DFT results

Cs2ThBr4Cl2 (C2/m) by r²SCAN+rVV10 → electron effective mass along c 33 mₑ
ZrTe2Br5 (C2/m, monoclinic) by r²SCAN+rVV10 → conduction-band effective mass at 6° from the normal to the (001) plane 0.95 mₑ, effective electron mass in the b direction 1.0 mₑ, conduction-band effective mass at 6° from the a axis 2.4 mₑ
Rb2Ba2IrO6 (C2/m) by DFT (r2SCAN) → effective electron mass in the b direction 4.7 mₑ, conduction-band effective mass at 19° from [101] 6.2 mₑ, conduction-band effective mass at 16° from [10−1] 20 mₑ
Mn6OF11 (C2) by r²SCAN+U → effective electron mass in the b direction 0.64 mₑ, electron effective mass along the a axis 1.7 mₑ
nickel diselenite (C2/c, monoclinic) by r²SCAN+U → conduction-band effective mass at 6° from [10−1] 4.1 mₑ, effective electron mass in the b direction 7.1 mₑ, conduction-band effective mass at 14° from [101] 9.1 mₑ
C11H15NO (P-1) by r²SCAN+rVV10 → conduction-band effective mass at 7° from the a axis 0.94 mₑ, electron effective mass at 10° from the normal to the ac plane 3.7 mₑ, me* (⊥ ab) 28 mₑ
Ni2Ra2RbF9 (R3m, rhombohedral) by r²SCAN+U → electron eff. mass (ab plane) 7.5 mₑ
V3MnZn2O8 (C2/m, monoclinic) by r²SCAN+U → effective electron mass at 6° to the c direction 1.0 mₑ, effective electron mass in the b direction 1.1 mₑ, effective mass of electrons at an angle of 6° to the normal of the (100) plane 2.8 mₑ
Fe3O2F4 (Pm) by r²SCAN+U → effective electron mass in the b direction 21 mₑ, conduction-band effective mass at 8° from the normal to the (001) plane 36 mₑ, conduction-band effective mass at 8° from the a axis 48 mₑ
Rh3RbS5 (C2/m, monoclinic) by DFT (r2SCAN) → conduction-band effective mass at 10° from the normal to the (001) plane 1.0 mₑ, effective electron mass in the b direction 1.4 mₑ, conduction-band effective mass at 10° from the a axis 12 mₑ
Pr3Rb3P4S16 (P-1, triclinic) by r²SCAN+rVV10 → conduction-band effective mass at 15° from [111] 1.9 mₑ, conduction-band effective mass at 21° from [10−1] 28 mₑ
MoLiKCl6 (Cc, monoclinic) by r²SCAN+U+rVV10 → conduction-band effective mass at 7° from [101] 25 mₑ
NiLi2Cs2F6 (C2/m, monoclinic) by r²SCAN+U → me* (⊥ bc) 4.2 mₑ, effective electron mass in the b direction 33 mₑ, electron effective mass along c 45 mₑ
HfMgNa2Se4 (P2/m, monoclinic) by DFT (r2SCAN) → effective electron mass in the b direction 0.22 mₑ, effective mass of electrons in the [101] direction 1.0 mₑ, conduction-band effective mass at 4° from [10−1] 48 mₑ
MgGdKSe3 (Cmcm, orthorhombic) by r²SCAN+rVV10 → electron effective mass along c 9.8 mₑ, electron effective mass along the a axis 15 mₑ
K2NaAsCl6 (R-3) by r²SCAN+rVV10 → electron eff. mass (ab plane) 1.0 mₑ, electron effective mass along c 0.72 mₑ
Mg2CrO5B (Pbam, orthorhombic) by r²SCAN+U → electron effective mass along c 1.7 mₑ, effective electron mass in the b direction 4.3 mₑ
TlTiO(PO4) (Pnna) by DFT (r2SCAN) → effective electron mass in the b direction 1.4 mₑ, electron effective mass along c 3.5 mₑ, electron effective mass along the a axis 11 mₑ
Sn3Se2I2 (C2/m, monoclinic) by r²SCAN+rVV10 → effective electron mass in the b direction 0.20 mₑ, effective mass of electrons at an angle of 10° to the normal of the (100) plane 0.39 mₑ, effective electron mass at 10° to the c direction 0.82 mₑ
FeMnYO5 (Pbam, orthorhombic) by r²SCAN+U → effective electron mass in the b direction 1.6 mₑ, electron effective mass along the a axis 2.2 mₑ, electron effective mass along c 6.8 mₑ
K4TlF5 (Immm) by DFT (r2SCAN) → electron effective mass along the a axis 0.33 mₑ, effective electron mass in the b direction 6.8 mₑ
strontium tellurite (R-3, rhombohedral) by r²SCAN+rVV10 → electron eff. mass (ab plane) 1.3 mₑ, electron effective mass along c 4.1 mₑ
Nb2LaFrO7 (P4/mmm, tetragonal) by DFT (r2SCAN) → electron eff. mass (ab plane) 0.38 mₑ
ZnFe2P2O8 (C2/c, monoclinic) by r²SCAN+U → conduction-band effective mass at 7° from [10−1] 0.73 mₑ, conduction-band effective mass at 11° from [101] 0.78 mₑ, effective electron mass in the b direction 0.86 mₑ
MgOs2O6 (P42/mnm) by DFT (r2SCAN) → electron eff. mass (ab plane) 1.3 mₑ, electron effective mass along c 2.0 mₑ
GaScBa2O5 (Imma, orthorhombic) by DFT (r2SCAN) → effective electron mass in the b direction 0.37 mₑ, electron effective mass along c 0.79 mₑ, electron effective mass along the a axis 0.92 mₑ
CaMgP2Se6 (R3) by r²SCAN+rVV10 → electron eff. mass (ab plane) 0.48 mₑ
USm2NaS6 (R3, rhombohedral) by r²SCAN+rVV10 → electron eff. mass (ab plane) 10 mₑ
CdSrP4O12 (P21/c, monoclinic) by DFT (r2SCAN) → conduction-band effective mass at 9° from the normal to the (001) plane 0.54 mₑ, effective electron mass in the b direction 0.56 mₑ, conduction-band effective mass at 9° from the a axis 0.60 mₑ
K2CoPt2S4 (C2/m) by DFT (r2SCAN) → electron effective mass along c 1.1 mₑ, effective electron mass in the b direction 20 mₑ, me* (⊥ bc) 21 mₑ
Zn2OSe (I-42d, tetragonal) by DFT (r2SCAN) → electron eff. mass (ab plane) 0.15 mₑ, electron effective mass along c 0.13 mₑ
Tc2NiO8 (C2/m, monoclinic) by r²SCAN+U+rVV10 → effective electron mass at 6° to the c direction 1.8 mₑ, effective mass of electrons at an angle of 6° to the normal of the (100) plane 12 mₑ, effective electron mass in the b direction 33 mₑ